First-principles data

| formula | space group | case | method | result |
|---|---|---|---|---|
| TiNiCuAl | P$\bar{6}$m2, no. 187 | - | HISS | density of states N(E) averaged over approximately E$_F$ ± 0.2 eV 0.480 states/eV per atom |
| tantalum disulfide | P$\bar{3}$m1, no. 164 | on the lattice of TaSe2 | r²SCAN-L | density of states N(E) averaged over approximately E$_F$ ± 0.2 eV 0.642 states/eV per atom; average v$_F$ 4.481 10⁵ m/s |